Calculated properties

tetragonal ScInN₂ (space group P4/mmm), (110) facet, 6.8 Å thick layer
functional: PBE
vacuum work function: 3.90 eV